{"compound": "CaMg₂Au₄Ga", "space_group": "R3̄m", "method": "r2SCAN", "mean Bader charge (Ca) [e]": 1.44, "mean Bader charge (Mg) [e]": 1.60, "mean Bader charge (Au) [e]": -1.29, "mean Bader charge (Ga) [e]": 0.53}
{"compound": "C₁₁H₄Cl₂F₃N₅O₃S₄", "space_group": "P1̄", "method": "r2SCAN+rVV10", "mean Bader charge (C) [e]": 0.66, "mean Bader charge (H) [e]": 0.11, "mean Bader charge (O) [e]": -1.40, "mean Bader charge (N) [e]": -1.29, "mean Bader charge (S) [e]": 1.31, "mean Bader charge (Cl) [e]": -0.16}
{"compound": "Zr2ZnIn5", "space_group": "Pbam", "method": "r2SCAN", "mean Bader charge (Zr) [e]": 1.16, "mean Bader charge (Zn) [e]": -0.31, "mean Bader charge (In) [e]": -0.40}
{"compound": "La8Co3Zn2", "space_group": "P2/m", "method": "r2SCAN", "mean Bader charge (La) [e]": 0.94, "mean Bader charge (Co) [e]": -1.59, "mean Bader charge (Zn) [e]": -1.37}
{"compound": "Ag₂CrV₂S₆", "space_group": "C2/m", "method": "r2SCAN", "mean Bader charge (Ag) [e]": 0.39, "mean Bader charge (Cr) [e]": 1.37, "mean Bader charge (V) [e]": 1.57, "mean Bader charge (S) [e]": -0.88}
{"compound": "UFe₂B₆", "space_group": "Immm", "method": "r2SCAN", "mean Bader charge (U) [e]": 1.62, "mean Bader charge (Fe) [e]": 0.51, "mean Bader charge (B) [e]": -0.44}
{"compound": "CeAgPb", "space_group": "P63mc", "method": "r2SCAN", "mean Bader charge (Ce) [e]": 1.44, "mean Bader charge (Ag) [e]": -0.62, "mean Bader charge (Pb) [e]": -0.82}
{"compound": "Sr₂IrPdN", "space_group": "P4/mmm", "method": "r2SCAN", "mean Bader charge (Sr) [e]": 1.39, "mean Bader charge (Ir) [e]": -0.28, "mean Bader charge (Pd) [e]": -1.19, "mean Bader charge (N) [e]": -1.32}
{"compound": "CdFeCl₁₄", "space_group": "P1", "method": "r2SCAN+rVV10", "mean Bader charge (Cd) [e]": 1.19, "mean Bader charge (Fe) [e]": 1.54, "mean Bader charge (Cl) [e]": -0.19}
{"compound": "CsRbS₂", "space_group": "Pnma", "method": "r2SCAN+rVV10", "mean Bader charge (Cs) [e]": 0.78, "mean Bader charge (Rb) [e]": 0.80, "mean Bader charge (S) [e]": -0.79}
{"compound": "Cs2TaCl4F2", "space_group": "C2/m", "method": "r2SCAN+rVV10", "mean Bader charge (Cs) [e]": 0.89, "mean Bader charge (Ta) [e]": 2.49, "mean Bader charge (Cl) [e]": -0.70, "mean Bader charge (F) [e]": -0.73}
{"compound": "NiAsS", "space_group": "P21/c", "method": "r2SCAN", "mean Bader charge (Ni) [e]": 0.40, "mean Bader charge (As) [e]": 0.22, "mean Bader charge (S) [e]": -0.61}
{"compound": "LaPuCd2Sb2O2", "space_group": "P4mm", "method": "r2SCAN", "mean Bader charge (La) [e]": 1.99, "mean Bader charge (Pu) [e]": 1.96, "mean Bader charge (Cd) [e]": 0.30, "mean Bader charge (Sb) [e]": -0.91, "mean Bader charge (O) [e]": -1.36}
{"compound": "Ca3Zn4Si2", "space_group": "C2/m", "method": "r2SCAN", "mean Bader charge (Ca) [e]": 1.39, "mean Bader charge (Zn) [e]": -0.45, "mean Bader charge (Si) [e]": -1.19}
{"compound": "TiCoNiRh", "space_group": "Pmmm", "method": "r2SCAN", "mean Bader charge (Ti) [e]": 1.47, "mean Bader charge (Co) [e]": -0.12, "mean Bader charge (Ni) [e]": -0.43, "mean Bader charge (Rh) [e]": -0.91}
{"compound": "ScCu₂In", "space_group": "P6₃/mmc", "method": "r2SCAN", "mean Bader charge (Sc) [e]": 1.57, "mean Bader charge (Cu) [e]": -0.72, "mean Bader charge (In) [e]": -0.12}
{"compound": "LuScNi₄", "space_group": "F4̄3m", "method": "r2SCAN", "mean Bader charge (Lu) [e]": 1.43, "mean Bader charge (Sc) [e]": 1.49, "mean Bader charge (Ni) [e]": -0.73}
{"compound": "NdCr₂Si₂", "space_group": "I4/mmm", "method": "r2SCAN", "mean Bader charge (Nd) [e]": 1.48, "mean Bader charge (Cr) [e]": 0.46, "mean Bader charge (Si) [e]": -1.20}
{"compound": "LaRuAl", "space_group": "Pnma", "method": "r2SCAN", "mean Bader charge (La) [e]": 1.23, "mean Bader charge (Ru) [e]": -2.26, "mean Bader charge (Al) [e]": 1.03}
{"compound": "VCoNiZn", "space_group": "F-43m", "method": "r2SCAN", "mean Bader charge (V) [e]": 1.06, "mean Bader charge (Co) [e]": -0.44, "mean Bader charge (Ni) [e]": -0.64, "mean Bader charge (Zn) [e]": 0.02}
{"compound": "Ca₃Cu₆P₅", "space_group": "Pmmn", "method": "r2SCAN", "mean Bader charge (Ca) [e]": 1.41, "mean Bader charge (Cu) [e]": 0.14, "mean Bader charge (P) [e]": -1.01}
{"compound": "SmNi₄Si", "space_group": "Cmmm", "method": "r2SCAN", "mean Bader charge (Sm) [e]": 1.54, "mean Bader charge (Ni) [e]": -0.40, "mean Bader charge (Si) [e]": 0.05}
{"compound": "Cs₆Po₂O", "space_group": "P3̄m1", "method": "r2SCAN+rVV10", "mean Bader charge (Cs) [e]": 0.71, "mean Bader charge (Po) [e]": -1.41, "mean Bader charge (O) [e]": -1.46}
{"compound": "MgVSi₂O₆", "space_group": "C2/c", "method": "r2SCAN+U", "mean Bader charge (Mg) [e]": 1.77, "mean Bader charge (V) [e]": 1.53, "mean Bader charge (Si) [e]": 3.32, "mean Bader charge (O) [e]": -1.66}